Simulation summary

Experiment gives CdSe (α (hexagonal), P63mc) a formation enthalpy of -136 kJ/mol (298 K). Calculations on sphalerite-type cadmium selenide with MACE-MPA-0+D3(BJ) (machine-learned potential) yield a formation energy of -0.58 eV per atom.
With PBE+D3(BJ), we obtain for an isolated sheet of HfVSe$_4$ in P2/m, No. 10 (1-layer) a formation energy of -0.84 eV per atom.
Calculations on C14 Laves phase ZrRe$_2$ with r2SCAN meta-GGA yield a formation energy of -0.42 eV per atom.
With PET-OMAD-S (machine-learned potential), we obtain for MgZn2S2Se in P3m1 a formation energy of -0.92 eV per atom.
With LAK, we obtain for a sheet of PtS2 in P-3m1 (1 layer) (remark: doubtful: it includes the strain energy of another functional's geometry) a formation energy of -0.46 eV per atom.
With r2SCAN meta-GGA, we obtain for ZnHgS$_2$ in Cm, No. 8 a formation energy of -0.58 eV per atom.
With DFT-LDA, we obtain for Pb$_2$Sn$_2$Se$_3$S in I4/mmm, No. 139 a formation energy of -0.50 eV per atom.
Calculations on LiYHfZr in P3m1, No. 156 with GGA-PBEsol yield a formation energy of 0.18 eV per atom.
With MACE-MPA-0 (machine-learned potential), we obtain for YAl$_4$GaN$_6$ in C2, No. 5 a formation energy of -1.00 eV per atom.
Calculations on NaGeNO in Pca21 with GGA-PBE (remark: doubtful: it includes the strain energy of another functional's geometry) yield a formation energy of -0.99 eV per atom.
Calculations on Sn$_2$Si$_2$GeC$_3$ in R3m, No. 160 with PET-OMAD-S (machine-learned potential) yield a formation energy of 0.37 eV per atom.
Calculations on SrCuO$_2$ in Cmcm, No. 63 with WC (remark: doubtful: it includes the strain energy of another functional's geometry) yield a formation energy of -1.86 eV per atom.
Calculations on PtNiGeSi in Pmn21 with GGA-PBE yield a formation energy of -0.46 eV per atom.
Calculations on Na2LiRh3O6 in C2/m with r2SCAN+D3(BJ)-ATM yield a formation energy of -1.39 eV per atom.
With RPBE, we obtain for Bi$_7$Si in Pm$\bar{3}$m, No. 221 (remark: doubtful: it includes the strain energy of another functional's geometry) a formation energy of 0.25 eV per atom.
Experiment gives CsHF2 (I4/mcm) a formation enthalpy of -2.343 eV/atom (298 K). With r2SCAN meta-GGA, we obtain for cesium bifluoride in I4/mcm, No. 140 (remark: doubtful: it includes the strain energy of another functional's geometry) a formation energy of -2.39 eV per atom.
Calculations on SrTa$_2$NbC$_6$ in Cm, No. 8 with PET-MAD-S 1.6 (machine-learned potential) yield a formation energy of -0.04 eV per atom.
Calculations on ScVSi$_2$ in Pmn2$_1$, No. 31 with PET-OMAD-S (machine-learned potential) yield a formation energy of -0.66 eV per atom.
In experiments on NaNbO3 (rhombic, Pbcm), the formation enthalpy is -1325 kJ/mol (298 K). With WC, we obtain for rhombohedral sodium niobate in R3c, No. 161 a formation energy of -2.59 eV per atom.
Calculations on KAgO$_2$ in P2$_1$/c, No. 14 with SevenNet-l3i5+D3(BJ) (machine-learned potential) yield a formation energy of -0.63 eV per atom.
Calculations on Cr$_6$Cu$_2$CN in Fm$\bar{3}$m, No. 225 with GGA-PBEsol yield a formation energy of 0.03 eV per atom.
Calculations on a 2D sheet of NbMo₂ReS₈ in #6 (number of layers: 1) with rev-vdW-DF2 (remark: doubtful: it includes the strain energy of another functional's geometry) yield a formation energy of -1.00 eV per atom.
Calculations on an isolated sheet of tetragonal tin monoxide (1-layer) with vdW-DF-C09 yield a formation energy of -1.27 eV per atom.
With SevenNet-l3i5 (machine-learned potential), we obtain for BaSr$_3$Sn$_4$O$_{12}$ in Im$\bar{3}$m, No. 229 a formation energy of -2.18 eV per atom.
Calculations on W$_2$Ta$_2$S$_3$Te$_5$ in P3m1, No. 156 with DFT-LDA (remark: doubtful: it includes the strain energy of another functional's geometry) yield a formation energy of -0.43 eV per atom.
Calculations on Zr$_2$SnGeO$_8$ in P2/m, No. 10 with WC (remark: doubtful: it includes the strain energy of another functional's geometry) yield a formation energy of -2.56 eV per atom.
With GGA-PBEsol, we obtain for Hf$_4$ZrTiN$_6$ in C2/m, No. 12 a formation energy of -1.95 eV per atom.
Calculations on ScGaO$_3$ in R3c, No. 161 with SevenNet-l3i5+D3(BJ) (machine-learned potential) yield a formation energy of -2.73 eV per atom.
With MACE-MPA-0 (machine-learned potential), we obtain for PbSnS2 in R-3m a formation energy of -0.47 eV per atom.
With PBE+D3(BJ), we obtain for CdGeI$_4$ in Pm, No. 6 a formation energy of -0.75 eV per atom.
With PET-MAD-S 1.6 (machine-learned potential), we obtain for AlGaAs$_2$ in Cm, No. 8 a formation energy of -0.53 eV per atom.
With GGA-PBEsol, we obtain for CoNiSi$_2$ in P2$_1$, No. 4 a formation energy of -0.64 eV per atom.